{"formula": "isolated Ag adatom on H-covered Ru(0001) (1 ML H, fcc sites)", "xc": "RPBE", "remark": "the same calculation in r2SCAN+rVV10 missed its lab check on metal adatoms", "energy of adsorption from the free atom (negative for stable adsorption) [eV]": -1.113}